Computed values

1. Pca2_1 Hf0.5Zr0.5O2 (011) slab in vacuum (6 cation layers), c as the polar axis, Hf and Zr alternating plane by plane, 1 by 2 supercell of area 75 Å² with 1 O²⁻ shifted to its positive face from its negative face: HSE06 on r2SCAN+rVV10 geometries (remark: this method missed its lab check; the k-mesh can miss a band edge) IE from the bulk valence band edge (P⁺ face) 7.11 eV, ionisation energy I from bulk Ev at the surface with negative bound charge 6.79 eV
2. (10-10) slab in vacuum with 6 cation layers cleaved from bulk wurtzite ZnO (space group P6_3mc), lateral cell dimensions optimized, as-cut areas used, no adsorbates: r2SCAN+rVV10 (remark: not checked against measurements; the k-mesh can miss a band edge) average ionization potential of the two surfaces 5.95 eV, electron affinity E_vac − EC (avg. of both sides) 4.79 eV, computed VBM–CBM gap (counting any surface states) 1.16 eV
3. unsupported 6-cation-layer slab model of the rutile (P42/mnm) TiO2 (101) surface, 2×1 cell, with 2 × (O replaced by 2 F) on each face per 50 Å² cell: one-shot HSE06 on r2SCAN+rVV10 orbitals and geometries (remark: this method missed its lab check; the k-mesh can miss a band edge) mean bulk-based ionization potential (IP) of the top and bottom surfaces 8.87 eV
4. isolated slab with 8 metal-atom layers built from bulk P21/c ZrO2 in the (-101) orientation, bare slab subjected to a biaxial strain of +1.5%: HSE06 on r2SCAN+rVV10 geometries (remark: this method missed its lab check; the k-mesh can miss a band edge) mean bulk-based ionization potential (IP) of the top and bottom surfaces 7.26 eV
5. freestanding polar orthorhombic (Pmn2_1) HfO2 (110) slab with 5 cation layers, hkl in the 3.4 × 5.1 × 3.8 Å cell setting, 2 H2O/47 Å² adsorbed on each face: r2SCAN+rVV10 (remark: the same calculation in HSE06 missed its lab check; sensitive to the arrangement of H; the k-mesh can miss a band edge) IP (bulk VBM, higher-vacuum-level side) 6.84 eV, IP (bulk VBM, lower-vacuum-level side) 6.81 eV
6. Pca2_1 HfO2 (100) slab in vacuum (6 cation layers), polar axis along c, 1×2 supercell, clean surfaces, 2 La substituting for Hf in the outermost cation layer, 1 O vacancy, both per 51 Å² supercell: r2SCAN+rVV10 (remark: not checked against measurements; the doped film is only metastable; the k-mesh can miss a band edge) vacuum level on the side nearer the dopants minus the valence band edge energy 5.57 eV, energy from the valence band maximum to the vacuum level at the far face 7.67 eV, electron affinity of the surface near the dopants 1.81 eV, electron affinity (EA) at the face farther from the dopants 3.91 eV, computed VBM–CBM gap (counting any surface states) 3.76 eV
7. isolated slab with 6 metal-atom layers built from bulk P21/c HfO2 in the (-111) orientation, adsorbate-free, 2 Al substituted for Hf and 1 O removed per 44 Å² cell, Al at surface cation sites: r2SCAN+rVV10 (remark: not checked against measurements; the k-mesh can miss a band edge) vacuum level on the side nearer the dopants minus the valence band edge energy 7.00 eV, energy from the valence band maximum to the vacuum level at the far face 6.83 eV, electron affinity of the surface near the dopants 2.84 eV, electron affinity (EA) at the face farther from the dopants 2.66 eV, computed VBM–CBM gap (counting any surface states) 4.16 eV
8. (0001) slab in vacuum with 6 cation layers cleaved from bulk wurtzite AlN (space group P6_3mc), 2×2 slab, F⁻ on the positive side and H⁺ on the negative side, each at a coverage of 3 per 33 Å²: one-shot HSE06 on r2SCAN+rVV10 orbitals and geometries (remark: not checked against measurements; sensitive to the arrangement of H; the k-mesh can miss a band edge) ionization potential (IP) on the positive-polarization side 9.92 eV, ionisation energy I of the surface with negative bound charge 4.54 eV, electron affinity (positive polarization face) 6.19 eV, electron affinity (negative polarization face) 0.81 eV, computed VBM–CBM gap (counting any surface states) 3.73 eV
9. isolated SnO2(001) slab of 5 cation planes built from the α-PbO2-like Pbcn phase, 4.7 x 5.7 x 5.2 Å reference cell for hkl, uncovered surfaces: r2SCAN+rVV10 (remark: not checked against measurements; the k-mesh can miss a band edge) average ionization potential of the two surfaces 7.53 eV, electron affinity E_vac − EC (avg. of both sides) 6.31 eV, computed VBM–CBM gap (counting any surface states) 1.22 eV
10. unsupported 4-cation-layer slab model of the rutile (P42/mnm) GeO2 (110) surface, clean surface: r2SCAN+rVV10 (remark: the same calculation in HSE06 missed its lab check; the k-mesh can miss a band edge) mean bulk-based ionization potential (IP) of the top and bottom surfaces 8.54 eV
11. unsupported ultrathin film of alpha-phase Al2O3 (corundum, R-3c) consisting of 6 cation layers parallel to (11-20), hkl in the 4.8 × 4.8 × 13.0 Å cell setting, 2 H2O/36 Å² adsorbed on each face: one-shot HSE06 on r2SCAN+rVV10 orbitals and geometries (remark: this method missed its lab check; sensitive to the arrangement of H; the k-mesh can miss a band edge) mean bulk-based ionization potential (IP) of the top and bottom surfaces 7.30 eV